Computed values

[rev-vdW-DF2] the reaction SiCl* → Cl* + Si* on Si-terminated NbSi2(10-12) precovered with 3.9 N per nm², 1.53 nm² cell (remark: this method missed its lab check on clean surfaces' barriers; the surface itself rearranges; the layer rearranges into a lower form than its reference; the layer has a lower arrangement that the search missed; the search may have missed a lower arrangement of the layer): reverse barrier height, E_b,rev, from products at infinite separation on the surface = 0.40 eV